Computed values

one O atom on free-standing monolayer h-BN with a Stone-Wales defect (the relaxed defect's two sides differ, and one is called the upper, at its deepest site) was studied in HSE06-D3(BJ) on r2SCAN+rVV10 geometries (remark: bonds of the sheet break open; new bonds form within the sheet; the atom heals the defect), where its calculated band gap at Γ for a periodic sheet of 72 atoms equals 4.94 eV.
one Ne atom on free-standing monolayer h-BN with a 13-atom hole (the three rings about one B) whose 9 rim atoms each carry one H (in its physisorption well) was studied in HSE06-D3(BJ) on r2SCAN+rVV10 geometries, where its calculated band gap at Γ for a periodic sheet of 92 atoms equals 5.65 eV.